Within HSE06, Mg vacancy in MgHgCd2S4 [I-42m] is found to have a (4+/2+) thermodynamic transition level above the valence band edge of 0.27 eV, a (4+/2+) thermodynamic transition level below the conduction band edge of 1.94 eV, a (2+/0) thermodynamic transition level above the valence band edge of 0.88 eV, a (2+/0) thermodynamic transition level below the conduction band edge of 1.34 eV, a (0/2-) thermodynamic transition level above the valence band edge of 1.37 eV and a (0/2-) thermodynamic transition level below the conduction band edge of 0.85 eV. The (0001) surface of ZnRhF6 [R-3] (ending in Zn over 3 F) was studied in r2SCAN, where its work function equals 8.33 eV. Within r2SCAN, MgPd$_2$ [Pnma, orthorhombic] is found to have a NN Mg–Pd separation of 2.67 Å. Within r2SCAN, a (010) slab of Mg$_2$GaVN$_4$ [Pmn2$_1$, orthorhombic] (Mg$_2$N$_2$ termination above GaVN) is found to have a height of occupied surface states above the valence-band maximum (VBM) of 0.20 eV and a direction-averaged surface stress (tensile positive) of -0.7 N/m. The Ge–Si complex (Ge$_{Si}$–Si$_{i}$) in Si was studied in r2SCAN, where its metastable (2+/1+) thermodynamic transition level above the valence band edge equals 0.44 eV and its metastable (1+/0) thermodynamic transition level above the valence band edge equals 0.44 eV. Within r2SCAN, a neutral Mg vacancy defect (Vac$_{Mg}$) in MgMo$_2$O$_7$ [P2$_1$/c, monoclinic] (under magnesium-rich conditions) is found to have a formation energy of 9.92 eV. The As–F complex (As$_{N}$–F$_{i}$) in GaN was studied in HSE06 (remark: As_N–F_i can rearrange into a lower defect; F_i can rearrange into a lower defect), where its complex binding energy (isolated defects minus complex) for (As$_{N}$–F$_{i}$)′ from As$_{N}^{×}$ + F$_{i}$′ equals -0.02 eV. A (101) slab of Mn$_7$ZnN$_2$ [P4/mmm, tetragonal] (a half-occupied layer of MnZn termination above Mn$_2$N) was studied in r2SCAN, where its direction-averaged surface stress (tensile positive) equals 1.3 N/m. Within DD-RSH-CAM, an As vacancy defect (Vac$_{As}$) in CdAs$_2$ [I4$_1$22, tetragonal] is found to have a (1+/0) thermodynamic transition level above the valence band edge of 0.93 eV and a (1+/0) thermodynamic transition level below the conduction band edge of 0.00 eV. Within r2SCAN with HSE06 band edges, substitutional Li on the Ca site (Li$_{Ca}$) in Ca$_2$Ti$_3$O$_8$ [C2/m, monoclinic] is found to have an unpaired-spin count for q = +2 of 1, an unpaired-spin count for q = +1 of 0.00 and an unpaired-spin count for q = -1 of 0.00. A (110) slab of CsCl-type VTc (VTc termination above VTc) was studied in r2SCAN, where its surface energy per unit area equals 3.22 J/m^2. Within r2SCAN+rVV10, a (010) slab of GeSe$_2$ [Fdd2, orthorhombic] (Ge termination above Se and, on the other side, Se termination above Se and Ge) is found to have an average surface formation energy of 0.41 J/m^2, a height of occupied surface states above the valence-band maximum (VBM) of 0.37 eV and an average tensile surface stress (τ$_{11}$ + τ$_{22}$)/2 of 0.0 N/m. A (101) slab of Sc$_2$VO$_4$(AsO$_4$) [I$\bar{4}$m2, tetragonal] (Sc termination above 2 O, O and VO and, on the other side, Sc termination above 2 O, O and OAs) was studied in r2SCAN, where its average surface formation energy equals 0.90 J/m^2, its height of occupied surface states above the valence-band maximum (VBM) equals 0.37 eV and its average tensile surface stress (τ$_{11}$ + τ$_{22}$)/2 equals 0.2 N/m. Within HSE06, a N-on-Ga antisite defect (N$_{Ga}$) in Ga$_3$AlN$_4$ [P$\bar{4}$3m, cubic] is found to have a (2+/1+) thermodynamic transition level above the valence band edge of 1.00 eV, a (2+/1+) thermodynamic transition level below the conduction band edge of 2.63 eV, a (1+/0) thermodynamic transition level above the valence band edge of 2.11 eV, a (1+/0) thermodynamic transition level below the conduction band edge of 1.52 eV, a (0/1-) thermodynamic transition level above the valence band edge of 2.40 eV and a (0/1-) thermodynamic transition level below the conduction band edge of 1.23 eV. Substitutional Ge on the As site (Ge$_{As}$) in CsCdAsSe$_3$ [P2$_1$/c, monoclinic] was studied in r2SCAN+rVV10 with HSE06 band edges, where its unpaired-spin count for q = +1 equals 0.00, its unpaired-spin count for q = 0 equals 1 and its unpaired-spin count for q = -1 equals 0.00. A (001) slab of CaLa$_2$Se$_4$ [I$\bar{4}$2d, tetragonal] (a half-occupied layer of La termination above 2 Se) was studied in r2SCAN+rVV10, where its height of occupied surface states above the valence-band maximum (VBM) equals 0.19 eV and its direction-averaged surface stress (tensile positive) equals 0.7 N/m.